HSE06 hybrid DFT run on ordered CsRbTe0.5Se0.5 (No. 39) (remark: doubtful: it includes the strain energy of another functional's geometry) finished: relative energy E_rel (reference: Imma ordering) = 1.209 meV atom⁻¹
PBE0 run on SnPtS4 (No. 28) (remark: doubtful: it includes the strain energy of another functional's geometry) finished: relative energy E_rel (reference: Imma ordering) = -23.77 meV atom⁻¹
DFT (PBEsol) run on Pb2SeTe (R-3m) finished: relative energy E_rel (reference: Imma ordering) = -14.01 meV atom⁻¹